According to DFT-PBE, the (11-20) surface of L11 PtPd (R-3m) (7.0 Å film) has a specific surface energy of 1.7 J/m^2. At the HSE06@PBE level, the TlTaS$_{3}$(010) surface (Pnma) (thickness t = 3.5 Å) shows an ionization energy of 6.9 eV. At the PBE+D3(BJ) level, ZrSnS$_{4}$ (P2/m) shows a wavenumber of the lowest-lying optical phonon at the Brillouin zone centre (negative if imaginary) of 40.22 1/cm. According to DFT-r2SCAN, the K$_{4}$ZnP$_{2}$(11$\bar{2}$0) surface (R$\bar{3}$m) (thickness t = 8.4 Å) has a specific surface energy of 0.4 J/m^2.